{"formula": "S substituting for Si at the coincidence interface of tetragonal MoSi2(110) with Ta-terminated WC-type TaN(0001)", "case": "one solute atom per 0.71 nm², matched at 4:9 surface cells, rotated by 0.1°, TaN strained by 2.8% and 2.5%", "xc": "DFT-r2SCAN", "remark": "not checked against measurements; an idealized interface, with no sites tried inside the TaN; the host has moments that may be an artifact; the conductor would break within itself first", "ΔE_FS of a substitutional solute, bulk MoSi₂ site to MoSi₂ fracture surface (negative if bound) [eV]": -2.74}